Computed values

gas-phase dissociation SiF3(NEtMe)⁺ → SiF2(NEtMe) + F⁺ / ωB97M-V//ωB97X-D3(BJ) (remark: not checked against measurements) / dissociation energy at 0 K: 15.64 eV
gas-phase dissociation Rh(MeCp)(CO)⁻ → Rh(CO) + MeCp⁻ / ωB97M-V//ωB97X-D3(BJ) (remark: not checked against measurements) / dissociation energy at 0 K: 2.59 eV
gas-phase dissociation HfCpF⁻ → HfCp + F⁻ / ωB97M-V//ωB97X-D3(BJ) (remark: not checked against measurements) / dissociation energy at 0 K: 4.12 eV
the gas-phase dissociation Ir(Me-amd)2⁻ → Ir(Me-amd)⁻ (rearranged) + Me-amd, Me-amd: N,N'-dimethylacetamidinato / ωB97M-V//ωB97X-D3(BJ) (remark: not checked against measurements; includes a large, rough spin-orbit shift; more diffuse functions might bind the anion more) / dissociation energy at 0 K: 4.20 eV
the gas-phase dissociation GeH2FCl⁻ → GeH2Cl⁻ + F / ωB97M-V//ωB97X-D3(BJ) (remark: not checked against measurements) / dissociation energy at 0 K: 3.66 eV
gas-phase dissociation iPrOH⁺ → CH3CH(CH2)OH + H⁺, parent molecule: isopropanol / ωB97M-V//ωB97X-D3(BJ) (remark: not checked against measurements) / dissociation energy at 0 K: 7.95 eV
gas-phase fragmentation of the PCl$_{3}$⁻ anion to Cl⁻ and neutral PCl$_{2}$ / ωB97M-V//ωB97X-D3(BJ) (remark: not checked against measurements) / dissociation energy at 0 K: 0.98 eV
dissociation of isolated ZrS⁻ to the Zr⁻ + S limit / ωB97M-V//ωB97X-D3(BJ) (remark: not checked against measurements; an atom's spin-orbit lowering may be too small) / dissociation energy at 0 K: 6.57 eV
the gas-phase dissociation ZrCl3(OCH2CF3)⁻ → ZrCl3⁻ + OCH2CF3 / ωB97M-V//ωB97X-D3(BJ) (remark: not checked against measurements; a ground state's spin is unsure) / dissociation energy at 0 K: 4.91 eV
gas-phase dissociation Cu(CNMe)⁻ (in loosely held pieces) → Cu + CNMe⁻ (as loosely held pieces), CNMe: methyl isocyanide / ωB97M-V//ωB97X-D3(BJ) (remark: not checked against measurements) / dissociation energy at 0 K: 1.78 eV
gas-phase dissociation TiCpH⁺ → TiH + Cp⁺ / ωB97M-V//ωB97X-D3(BJ) (remark: not checked against measurements; unsure, as CCSD(T) disagrees) / dissociation energy at 0 K: 6.07 eV
the gas-phase dissociation NiO⁻ → Ni + O⁻ / ωB97M-V//ωB97X-D3(BJ) (remark: not checked against measurements; unsure, as CCSD(T) disagrees; the double hybrid and the other functionals disagree; a ground state's spin is unsure) / dissociation energy at 0 K: 3.55 eV
splitting of InBr$_{3}$(CO)⁺ in vacuum into neutral InBr$_{3}$ and the CO cation / ωB97M-V//ωB97X-D3(BJ) (remark: not checked against measurements) / dissociation energy at 0 K: 4.64 eV
gas-phase dissociation Ge(NHMe)(NEtMe)⁻ → Ge(NHMe) + NEtMe⁻ / ωB97M-V//ωB97X-D3(BJ) (remark: not checked against measurements; the ion is at best metastable) / dissociation energy at 0 K: 2.23 eV
the gas-phase dissociation Si(SiCl3)⁻ → Si⁻ + SiCl3 / ωB97M-V//ωB97X-D3(BJ) (remark: not checked against measurements) / dissociation energy at 0 K: 3.87 eV
gas-phase fragmentation of the AlCl$_{2}$⁻ anion to Cl⁻ and neutral AlCl / ωB97M-V//ωB97X-D3(BJ) (remark: not checked against measurements) / dissociation energy at 0 K: 1.68 eV